Calculated properties

According to RPBE//r²SCAN+rVV10, the etch step (*O)SiF3 + CH3F(g) → *OCH3 + SiF4(g) (CH3F breaking the last Si-O back bond; once the site has reacted with 2 HF) on α-cristobalite SiO2(101) with 4.9 F per nm² (1.63 nm² cell) (remark: not checked against measurements) has an adsorption energy of the reactant in the initial state, negative when bound of 0.10 eV, a reaction energy from the separated reactants to the separated products of -0.50 eV, an E(adsorbed products) − E(separated reactants) of -0.27 eV and an E_des(product) of -0.23 eV.
According to LDA on r²SCAN+rVV10 geometries, a free-standing (001) film of 6 cation layers cut from tetragonal (P42/nmc) HfO2 (indexed on a 3.6 × 3.6 × 5.2 Å cell, bare) (remark: not checked against measurements) has an E_surf (mean of both faces) of 1.75 J m⁻², an E − E(bulk monoclinic P21/c) of 576.9 meV per cation, a relative energy of the parent bulk polymorph, referenced to bulk monoclinic P21/c of 114.6 meV per cation and an abs. face-to-face vacuum-level offset of 0.00 eV.
At the ωB97M-V//ωB97X-D3(BJ) level, the gas-phase abstraction Ga(CH3)3 + OH → Ga(CH2)(CH3)2 + H2O shows a 298 K reaction enthalpy of -74.5 kJ mol⁻¹, a free enthalpy of reaction Δ_rG at 100 °C and 1 bar of -79.4 kJ mol⁻¹, a free enthalpy of reaction Δ_rG at 200 °C and 1 bar of -81.2 kJ mol⁻¹, a free enthalpy of reaction Δ_rG at 300 °C and 1 bar of -83.1 kJ mol⁻¹ and a free enthalpy of reaction Δ_rG at 400 °C and 1 bar of -85.1 kJ mol⁻¹.
According to r²SCAN+rVV10, a polar tetragonal (P4mm) BaTiO3(001) slab between the (001) faces of two short-circuited platinum electrodes (17 cation planes with TiO2 outermost, ε_biaxial = -1%, Pt in the fcc structure strained to the film's in-plane cell, sharp-interface monodomain model) (remark: not checked against measurements; carriers spilled into the film in r2SCAN+rVV10, so barriers and fields reflect a pinned band edge, not the interface) has an out-of-plane polarization of the mid-film structure, evaluated at zero field of 33.0 μC/cm².
At the ωB97M-V/C-PCM//B3LYP-D4 level, the aqueous cleavage of the Si-O bond of Si(CH3)3-OSiH3 (a cluster model of a low-k organosilicate) by acetic acid (3 further explicit waters, etchant at 1 mol/L, associative path) (remark: this method missed its lab check; in ωB97M-V/SMD it lies below a neighboring minimum, so is no barrier from that side) shows a free-energy change from the separated reactants to the second transition state (Si–O bond scission accompanied by hydrogen transfer) at 25 °C of 119.3 kJ mol⁻¹.
According to r²SCAN-D4/SMD//B3LYP-D4 with no outer waters and a literature proton hydration energy, the dissociation of aqueous [Cd(OH)2(H2O)3] into [Cd(OH)3(H2O)]⁻, H⁺ and H2O (remark: the same calculation in ωB97M-V/SMD missed its lab check; the method's mean absolute error on like measurements is 4.0 log units) has a pKa (25 °C) of 14.8.
At the ωB97M-V//ωB97X-D3(BJ) level, the gas-phase dissociation CH2SiMe3⁻ → CH3Si(CH)(CH3)2 + H⁻ (parent molecule: trimethylsilylmethyl radical) (remark: not checked against measurements) shows a dissociation energy D_0 of 4.46 eV.
According to RPBE//rev-vdW-DF2, Zn(C2H5)2Cl(a) + RuCl3(a) → Ru(C2H5)Cl3(a) + Zn(C2H5)Cl(a) on a Ru(0001) surface (remark: only an estimate, as no saddle converged; a reactant or product has no intact minimum) has a transition-state energy relative to the separately adsorbed reactants of 0.07 eV.
At the RPBE//r²SCAN+rVV10 level, the etch reaction ZrF4(s) + 3 C2H6(g) → ZrF(C2H5)3(g) + 3 HF(g) of ZrF4 bulk phase (C2/c) (remark: only r2SCAN+rVV10 has a lab check's verdict) shows an energy of the overall reaction per atom removed of 8.05 eV.
According to RPBE on rescaled r²SCAN geometries, N migration by the interstitial mechanism in TiSi2 (Fddd) (with a the shortest axis and c the longest) (remark: not checked against measurements) has a migration energy E_m within the (001) plane excluding ZPE of 0.85 eV and a ZPE-corrected (001) in-plane migration barrier (ZPE from r2SCAN) of 0.81 eV.
According to LAK ΔSCF on r²SCAN geometries, a Ga atom (neighbours O at 1.82, 1.83, 1.88 and 2.03 Å; nearest metal Ga at 2.73 Å; 1.92 Å from the defect) at an O vacancy (charge +2; the missing O was bonded to 3 Ga and 1 Zn; nearest metals Ga at 1.9 Å, Zn at 2.4 Å, Ga at 2.4 Å, Ga at 2.5 Å and Ga at 3.2 Å) in amorphous gallium-zinc oxide (5:1 Ga:Zn) (remark: not checked against measurements; a learned potential made the glass; without the cell's charged background, about 0.2 eV higher per unit of positive charge) has a ΔE_B(Ga 2p) with respect to the pristine-film Ga average of 1.01 eV.
At the DFT-HSE06 level, B-site Zr in cubic BN (F-43m, cubic) (Δμ_i = 0 for all elements, relative to the elemental phases) (remark: a hybrid suits this metal reservoir poorly; not checked against measurements) shows a formation energy with the Fermi level at midgap of 8.60 eV, a ground-state defect charge for E_F − E_V = E_g/2 of 1 e and an energy of formation for net charge +1 with the electron chemical potential at the VBM of 5.71 eV.
According to transition-state theory on PBE0-D3(BJ), the gas-phase reaction Rh(MeCp)(chd) + H2 → RhH(chd) + MeCpH (chd: 1,3-cyclohexadiene) (remark: not checked against measurements; the saddle lies below the separated products; oxidative addition wasn't searched) has a log10 of the pseudo-first-order rate constant in s⁻¹ at 100 Pa of co-reactant and 200 °C of -15.0, a log10 of the pseudo-first-order rate constant in s⁻¹ at 100 Pa of co-reactant and 300 °C of -10.5 and a log10 of the pseudo-first-order rate constant in s⁻¹ at 100 Pa of co-reactant and 400 °C of -8.1.
According to B2GP-PLYP-D3(BJ)//ωB97X-D3(BJ), the gas-phase dissociative ionization e⁻ + MoCl3(PMe3)2 → MoCl2(PMe3)2⁺ + Cl + 2 e⁻ (remark: not checked against measurements; a ground state's spin is unsure) has a 0 K thermochemical threshold energy of 9.54 eV.
At the r²SCAN+rVV10 level, the etch step *NbOF + *F → NbOF2(g) (the Nb is an adatom, and takes F from the terrace) on (110) surface of niobium carrying 0.8 F per nm² on the terrace (cell area 1.23 nm²) shows a ZPE correction to the activation energy of -0.02 eV.
According to PBEsol ΔSCF on r²SCAN+rVV10 geometries, a Cl atom (bonded to B, and to Si of the surface; one of 3 alike) of intact adsorbed BCl3 on clean β-Si3N4(0001) surface (adsorbate coverage of 0.67 per nm²) (remark: its lab check passed, but had no case like this; the surface is metastable, as it has a lower form; at best metastable, as a reacted form is lower) has a BE(Cl 2p3/2) relative to E_vac of the surface prior to adsorption (single-line experimental calibration) of 206.66 eV.
At the ωB97M-V//ωB97X-D3(BJ) level, the gas-phase dissociation Sn(tBu)(NMe2)2⁺ → Sn(tBu)(NMe2)⁺ + NMe2 (remark: not checked against measurements) shows a dissociation energy D_0 of 2.25 eV.
According to DD-PBE0, H_O (one H on an O site) in amorphous In-Ga-Zn oxide with In:Ga:Zn = 3:1:1 (remark: a learned potential made the glass; not checked against measurements; leaves out levels buried in the valence band; some of its traps are shallow in r2SCAN, and may ionise in a larger cell) has a standard deviation across sites of the occupied Kohn–Sham defect state energy, in the -1 charge state of 0.36 eV.
According to harmonic transition-state theory on rev-vdW-DF2, the reaction Ti(N(CH3)2)3(Cp)* → Ti(cyclo[CCHCHCHCH])(N(CH3)2)3* + H* on Al-terminated Al3Ti(110) (remark: this method missed its lab check on barriers) has a base-10 logarithm of the forward reaction rate constant in s⁻¹ at 200 °C of 2.7, a base-10 logarithm of the forward reaction rate constant in s⁻¹ at 300 °C of 4.4, a base-10 logarithm of the forward reaction rate constant in s⁻¹ at 400 °C of 5.6, a log₁₀(k_−1/s⁻¹), reverse step, per site with θ = 1 for each reacting adsorbate, T = 300 °C of 3.5 and a log10 of the probability of reaction per surface impingement from the gas at 300 °C of -6.9.
At the rev-vdW-DF2 level, the ligand-dissociation step Mo(cyclo[CCHCHCHCHCH])* ⟶ Mo* + cyclo[CCHCHCHCHCH]* at the Mo(110) surface (remark: this method puts whole depositions too far uphill) shows an energy of reaction with all species adsorbed separately of 0.51 eV.
At the DFT-HSE06 level, O at an interstitial site in amorphous In-Ga-Zn oxide (In:Ga:Zn = 1:1:4 at. ratio) (site average) (remark: a learned potential made the glass; not checked against measurements, and a related check on crystals missed; the RPA puts such levels lower in energy) shows a transition level ε(0/2-) measured down from the CBM of 1.03 eV.
At the HSE06 on r²SCAN geometries level, an O atom (bonded to 2 Ga and 2 Zn; 3.13 Å from the defect) at an O vacancy (charge 0; the missing O was bonded to 2 Ga and 1 Zn; nearest metals Ga at 1.7 Å, Ga at 1.8 Å, Zn at 1.9 Å, Zn at 2.9 Å and Zn at 3.6 Å) in low-density amorphous InGaZnO4 (5.24 g/cm³) (remark: such values missed their lab check; a learned potential made the glass; the sign means little, as η is near 1) shows a ¹⁷O NMR quadrupolar coupling parameter C_Q of -2.15 MHz.
At the DFT (LDA) level, polar orthorhombic (Pca21) ZrO2 with Ti on 12.5% of the cation sites (single-domain (111) epitaxial film at 0% in-plane biaxial strain, single Zr28Ti4O64 SQS, 1 ∥ long axis, 3 ∥ polarization defined relative to the fluorite phase) (remark: not checked against measurements) shows a d33,eff of a clamped film along the film normal of -2.34 pm/V.
According to rev-vdW-DF2 on r²SCAN+rVV10 geometries, free-standing monolayer 1H-MoS2 with one Re_Mo substitutional defect and one adsorbed Ti atom (remark: the same calculation in r2SCAN+rVV10 missed its lab check; a lower state that displaces an atom of the sheet isn't counted) has a binding energy at the global-minimum site with respect to the free atom, positive if bound of 3.47 eV and an energy at the global minimum site vs. adatom on the pristine sheet of -0.75 eV.
At the ωB97M-V//PBE0-D3(BJ) level, the gas-phase reaction GaH2(NHMe) → GaH + MeNH2 (remark: not checked against measurements) shows a ΔH_298K for the reaction of 110.0 kJ mol⁻¹, a reaction free energy at 298 K and 1 bar of 69 kJ mol⁻¹, a reaction free energy at 500 K and 1 bar of 42 kJ mol⁻¹ and a reaction free energy at 700 K and 1 bar of 15 kJ mol⁻¹.
According to PW6B95-D3(BJ)//ωB97X-D3(BJ), the gas-phase ligand exchange Mo(CH2CHCH2)Cp(CO)2 + AlH3 → MoHCp(CO)2 + AlH2(CH2CHCH2) (remark: not checked against measurements) has a 298 K reaction enthalpy of 119.1 kJ mol⁻¹.
At the HSE06 on r²SCAN geometries level, an O atom (bonded to 2 In and 2 Zn; 3.33 Å from the defect) at an O vacancy (charge 0; the missing O was bonded to 1 In and 3 Zn; nearest metals In at 1.7 Å, Zn at 1.7 Å, Zn at 1.7 Å, Zn at 2.6 Å and Zn at 3.3 Å) in amorphous indium-zinc oxide (1:1 In:Zn) (remark: such values missed their lab check; a learned potential made the glass) shows a ¹⁷O NMR quadrupolar coupling parameter C_Q of 1.65 MHz.
According to r²SCAN on HSE06 geometries, Zn-site Co in ZnO (charge +1, spin 2, about Cs symmetry, nucleus: O with 4 Zn at 1.96 to 2.00 Å, 3.2 Å from the atom with the most spin) (remark: in a test radical the isotropic part was over 25% off the all-electron value) has a ¹⁷O Fermi contact term of 0.62 MHz and an anisotropic part b of the ¹⁷O hyperfine interaction (A∥ = a_iso + 2b) of -0.18 MHz.
According to HSE06 on r²SCAN+rVV10 geometries, GaN with 16.7% cation-site La doping in the layered-hexagonal (h-BN-type) phase, layers held planar (in-plane cell vectors of the wurtzite phase's (0001) plane scaled by +2% biaxial strain, one special quasi-random Ga40La8N48 cell) (remark: not checked against measurements) has a valence band maximum relative to that of the wurtzite film, aligned at the anions of 0.20 eV and a lowest unoccupied level with respect to that of the wurtzite film, using the anions for alignment of 0.01 eV.
According to DFT-r2SCAN, a Si dangling bond (backed by two Si and one O) with added CH3 near the interface of HfO2/SiO2 on Si(001) (d = 0.6 Å into Si, interface 1: upper Si(001)/SiO2) (remark: one site in one model; the site was built around H, so may be tight; a lower structure may be missing; not checked against measurements) has an E_b (positive if bound) relative to an isolated CH3 radical at fixed charge 0 of 2.76 eV, a binding energy (positive if bound) relative to a free CH3 radical (Fermi level at the VBM of Si) of 2.65 eV, a binding energy (positive if bound) relative to a free CH3 radical (Fermi level at mid-gap of Si) of 2.76 eV and a binding energy (positive if bound) relative to a free CH3 radical (Fermi level at the CBM of Si) of 2.76 eV.
According to DD-r²SCAN, Pt on Si's site in 4H-SiC (P63mc) (in its lowest form at each charge) (remark: the spin is unsure; not checked against measurements) has a lowest eigenvalue of the elastic dipole tensor in charge state 0 (positive for lattice expansion) of 4.9 eV, a middle principal value of the elastic dipole tensor P_ij at q = 0 (positive = expands the crystal) of 12.6 eV and a largest eigenvalue of the defect force-dipole tensor at charge 0 (positive when the defect expands the lattice) of 12.9 eV.
According to PBE0-D3(BJ)/SMD//B3LYP-D4, the aqueous cleavage of the Sn-O bond of Sn(CH3)(OH)2-OSn(OH)2CH3 (a cluster model of a tin-oxo resist) by HF2⁻ with NH4⁺ (explicit solvation by 3 extra waters, 1 molar etchant in preassociated form, bond from metal to entering group formed first) (remark: this method missed its lab check; the metal has fewer neighbors than in many solids, so may react far more easily than its film; the metal may hold too few waters; ωB97M-V's barriers on metals are below measured ones; forms with a further bridge, which can be much lower, were left out) has an overall free-energy barrier ΔG‡ (25 °C, largest climb from the reactants or any earlier minimum) of 40.2 kJ mol⁻¹ and a decadic logarithm of the Eyring–Polanyi rate per bond in s⁻¹ at 25 °C with the pre-formed etchant complex at 1 mol dm⁻³ of 5.7.